Calculated properties

According to PET-OMAD-S (machine-learned potential), Sr6N2BiAs (Fm-3m) has a V/N of 27 Å³ per atom.
According to SevenNet-l3i5 (machine-learned potential), SnGe3Si2N8 (Pm) (+1.2% biaxial strain in the (001) plane) has a V/N of 13 Å³ per atom.